DFT results

Compound  Space group  Method  Remark  Highest Γ-point phonon frequency [1/cm]
Pt3Ni2Al  Cmmm, #65  EAM (force field)  without LO-TO splitting  291
Rh2CoAgAl4  R-3m, #166  PBEsol  without LO-TO splitting  341